With ωB97M-V/C-PCM//B3LYP-D4 with no outer waters and a literature proton hydration energy, we obtain for the aqueous equilibrium [Hf(SO4)(OH)2(H2O)3] + HSO4⁻ + H⁺ ⇌ [Hf(SO4)2(H2O)4] + H2O (ligand, in any protonation state: sulfate) (remark: not checked against measurements, and ωB97M-V/SMD's mean absolute error on binding constants is 8.1 log units) a logarithmic equilibrium constant log K at 25 °C of 5.1.
With DLPNO-CCSD(T)/CBS//B3LYP-D4 plus ωB97M-V/SMD solvation with no outer waters, we obtain for the aqueous equilibrium [SiO2(OH)2]²⁻ + C3H4O4 ⇌ [Si(C3H2O4)(OH)4]²⁻ (ligand, in any protonation state: malonate) (remark: not checked against measurements, and ωB97M-V/SMD's mean absolute error on binding constants is 8.1 log units) a logarithmic equilibrium constant log K at 25 °C of 20.0.
Calculations on ligand exchange between [VO2(OH)2]⁻ and H4SiO4 yielding [VO2(H3SiO4)(OH)]⁻ and H2O in aqueous solution (ligand, in any protonation state: silicate) with LC-ωPBE-D3(BJ)/SMD//B3LYP-D4 with no outer waters (remark: not checked against measurements, and ωB97M-V/SMD's mean absolute error on binding constants is 8.1 log units) yield a logarithmic equilibrium constant log K at 25 °C of 2.3.
With ωB97M-V/SMD//B3LYP-D4 with 12 explicit outer waters plus a DLPNO-CCSD(T) correction found without them, we obtain for the aqueous equilibrium [Hf(OH)6]²⁻ + C2H4O2 ⇌ [Hf(C2H3O2)(OH)5]²⁻ + H2O (ligand, in any protonation state: acetate) (remark: not checked against measurements, and ωB97M-V/SMD's mean absolute error on binding constants is 1.8 log units; a structure keeps a stray imaginary mode) a logarithmic equilibrium constant log K at 25 °C of 6.9.
Calculations on the aqueous equilibrium [ZrF2(OH)2(H2O)2] + HF + H2O ⇌ [ZrF3(OH)(H2O)4] with ωB97M-V/SMD//B3LYP-D4 with no outer waters (remark: not checked against measurements, and ωB97M-V/SMD's mean absolute error on binding constants is 8.1 log units) yield a logarithmic equilibrium constant log K at 25 °C of 5.0 and a Δ_rG⦵(25 °C) of -28.4 kJ mol⁻¹.
Calculations on the aqueous equilibrium [MoO2(OH)2(H2O)] + HF ⇌ [MoO2F(OH)(H2O)2] with ωB97M-V/SMD//B3LYP-D4 with 12 explicit outer waters (remark: not checked against measurements, and ωB97M-V/SMD's mean absolute error on binding constants is 1.8 log units) yield a logarithmic equilibrium constant log K at 25 °C of 5.9 and a Δ_rG⦵(25 °C) of -33.8 kJ mol⁻¹.
Calculations on ligand exchange between [TeO(OH)5]⁻ and H2O2 yielding [TeO(HO2)(OH)4]⁻ and H2O in aqueous solution (ligand, in any protonation state: peroxide) with ωB97M-V/SMD//B3LYP-D4 with 12 explicit outer waters plus a DLPNO-CCSD(T) correction found without them (remark: not checked against measurements, and ωB97M-V/SMD's mean absolute error on binding constants is 1.8 log units) yield a logarithmic equilibrium constant log K at 25 °C of -1.4.
With PBE0-D3(BJ)/SMD//B3LYP-D4 with 12 explicit outer waters, we obtain for the reaction of [SnF(OH)3(H2O)2] with HF in water to give [SnF2(OH)2(H2O)2] and H2O (remark: not checked against measurements, and ωB97M-V/SMD's mean absolute error on binding constants is 1.8 log units) a logarithmic equilibrium constant log K at 25 °C of 5.3.
With LC-ωPBE-D3(BJ)/SMD//B3LYP-D4 with no outer waters, we obtain for the aqueous equilibrium [WO2(OH)2(H2O)2] + HF ⇌ [WO2F(OH)(H2O)2] + H2O (remark: not checked against measurements, and ωB97M-V/SMD's mean absolute error on binding constants is 8.1 log units) a logarithmic equilibrium constant log K at 25 °C of 7.4.
With ωB97M-V/C-PCM//B3LYP-D4 with no outer waters, we obtain for the complexation reaction [MoO3(C2H3O2)(OH)]²⁻ + C2H4O2 = [MoO3(C2H3O2)2(H2O)]²⁻ in water (ligand, in any protonation state: acetate) (remark: not checked against measurements, and ωB97M-V/SMD's mean absolute error on binding constants is 8.1 log units) a logarithmic equilibrium constant log K at 25 °C of 2.5.
With PBE0-D3(BJ)/SMD//B3LYP-D4 with 12 explicit outer waters, we obtain for the aqueous equilibrium [TeCl3(OH)(H2O)] + Cl⁻ + H⁺ ⇌ [TeCl4(H2O)2] (remark: not checked against measurements, and ωB97M-V/SMD's mean absolute error on binding constants is 1.8 log units) a logarithmic equilibrium constant log K at 25 °C of -8.7.
With r2SCAN-D4/SMD//B3LYP-D4 with no outer waters, we obtain for the complexation reaction [TiO(OH)4]²⁻ + H4SiO4 = [Ti(H3SiO4)(OH)5]²⁻ in water (ligand, in any protonation state: silicate) (remark: not checked against measurements, and ωB97M-V/SMD's mean absolute error on binding constants is 8.1 log units) a logarithmic equilibrium constant log K at 25 °C of 5.2.
Calculations on the reaction of [Hf(OH)4(H2O)2] with H2O2 in water to give [Hf(HO2)(OH)3(H2O)2] and H2O (ligand, in any protonation state: peroxide) with LC-ωPBE-D3(BJ)/SMD//B3LYP-D4 with no outer waters (remark: not checked against measurements, and ωB97M-V/SMD's mean absolute error on binding constants is 8.1 log units) yield a logarithmic equilibrium constant log K at 25 °C of -0.6.
Calculations on [PtCl4(OH)2]2- + Cl- + H+ = [PtCl5(OH)]2- + H2O (aqueous) with DLPNO-CCSD(T)/CBS//B3LYP-D4 plus ωB97M-V/SMD solvation with no outer waters and a literature proton hydration energy (remark: not checked against measurements, and ωB97M-V/SMD's mean absolute error on binding constants is 8.1 log units) yield a logarithmic equilibrium constant log K at 25 °C of 15.3.
With PBE0-D3(BJ)/SMD//B3LYP-D4 with 12 explicit outer waters, we obtain for the aqueous complexation equilibrium NbO(OH)4(H2O)⁻ + H⁺ + Cl⁻ = NbOCl(OH)3(H2O)⁻ + H2O (remark: not checked against measurements, and ωB97M-V/SMD's mean absolute error on binding constants is 1.8 log units) a logarithmic equilibrium constant log K at 25 °C of 3.0.
Calculations on the formation of [NbF5(H2O)2] from [NbF4(OH)(H2O)] and HF in aqueous solution with DLPNO-CCSD(T)/CBS//B3LYP-D4 plus ωB97M-V/SMD solvation with no outer waters (remark: not checked against measurements, and ωB97M-V/SMD's mean absolute error on binding constants is 8.1 log units) yield a logarithmic equilibrium constant log K at 25 °C of 1.2.
Calculations on the formation of [ReO3(HO2)(H2O2)(H2O)] from [ReO2(O2)(OH)(H2O)] and H2O2 in aqueous solution (ligand, in any protonation state: peroxide) with ωB97M-V/SMD//B3LYP-D4 with no outer waters (remark: not checked against measurements, and ωB97M-V/SMD's mean absolute error on binding constants is 8.1 log units) yield a logarithmic equilibrium constant log K at 25 °C of -3.7 and a Δ_rG⦵(25 °C) of 21.4 kJ mol⁻¹.
With ωB97M-V/SMD//B3LYP-D4 with 12 explicit outer waters, we obtain for the aqueous equilibrium [Ti(OH)4(H2O)2] + C8H6O4 ⇌ [Ti(C8H5O4)(OH)3(H2O)2] + H2O (ligand, in any protonation state: phthalate) (remark: not checked against measurements, and ωB97M-V/SMD's mean absolute error on binding constants is 1.8 log units) a logarithmic equilibrium constant log K at 25 °C of 8.4 and a Δ_rG⦵(25 °C) of -47.9 kJ mol⁻¹.
With LC-ωPBE-D3(BJ)/SMD//B3LYP-D4 with no outer waters, we obtain for the reaction of [Ge(C6H4O2)(OH)2(H2O)] with C6H6O2 in water to give [Ge(C6H4O2)2(H2O)2] and H2O (ligand, in any protonation state: catecholate) (remark: not checked against measurements, and ωB97M-V/SMD's mean absolute error on binding constants is 8.1 log units) a logarithmic equilibrium constant log K at 25 °C of -1.6.
With r2SCAN-D4/SMD//B3LYP-D4 with no outer waters, we obtain for ligand exchange between [MoO3(OH)]⁻ and C6H8O7 yielding [MoO2(C6H6O7)(OH)]⁻ and H2O in aqueous solution (ligand, in any protonation state: citrate) (remark: not checked against measurements, and ωB97M-V/SMD's mean absolute error on binding constants is 8.1 log units) a logarithmic equilibrium constant log K at 25 °C of 7.8.
Calculations on ligand exchange between [B(OH)4]⁻ and HF yielding [BF(OH)3]⁻ and H2O in aqueous solution with ωB97M-V/SMD//B3LYP-D4 with 12 explicit outer waters plus a DLPNO-CCSD(T) correction found without them (remark: not checked against measurements, and ωB97M-V/SMD's mean absolute error on binding constants is 1.8 log units) yield a logarithmic equilibrium constant log K at 25 °C of 5.3.
With r2SCAN-D4/SMD//B3LYP-D4 with no outer waters, we obtain for the aqueous equilibrium [Si(C2H4NO2)(OH)3] + C2H5NO2 ⇌ [Si(C2H4NO2)2(OH)2] + H2O (ligand, in any protonation state: glycinate) (remark: not checked against measurements, and ωB97M-V/SMD's mean absolute error on binding constants is 8.1 log units) a logarithmic equilibrium constant log K at 25 °C of 0.4.
Calculations on ligand exchange between [SiO(OH)3]⁻ and C7H6O3 yielding [Si(C7H4O3)(OH)3]⁻ and H2O in aqueous solution (ligand, in any protonation state: salicylate) with r2SCAN-D4/SMD//B3LYP-D4 with 12 explicit outer waters (remark: not checked against measurements, and ωB97M-V/SMD's mean absolute error on binding constants is 1.8 log units) yield a logarithmic equilibrium constant log K at 25 °C of -0.1.
With LC-ωPBE-D3(BJ)/SMD//B3LYP-D4 with no outer waters, we obtain for the aqueous ligand exchange reaction [TiF5(OH)]²⁻ + HF → [TiF6]²⁻ + H2O (remark: not checked against measurements, and ωB97M-V/SMD's mean absolute error on binding constants is 8.1 log units) a logarithmic equilibrium constant log K at 25 °C of 11.6.